When hexagonal Ge2Bi2Te5 (-2.4% biaxial strain in (0001), no Poisson relaxation) is calculated with r2SCAN+rVV10, the average distance from each atom to its closest neighbor is 2.977 Å, the minimum distance from Bi to its nearest neighbors is 3.020 Å and the maximum first-shell bond length around bismuth is 3.233 Å.